When the reaction O-H* + MoCl5 → O-MoCl4* + HCl at a full inhibitor layer of bis(dimethylamino)dimethylsilane (bound by SiMe2(NMe2)2 + H* → SiC4H12N* + C2H7N; 0.7 per nm²) on methylated a-SiO2 (SiOCH model) with 2.8 Si-CH3 and 1.4 OH per nm² (1.45 nm² cell, gas at 10 Pa) is calculated with transition-state theory on HSE06-D3(BJ)//r²SCAN+rVV10 (remark: not checked against measurements; its electronic state is in doubt; one patch of a glass that a learned potential made; the slab may have a lower form; with estimated vibrations), the log10 kr (reverse reaction, kr in s⁻¹) at 400 °C is 3.6 and the log10 of the reactive sticking probability at 400 °C is -17.2.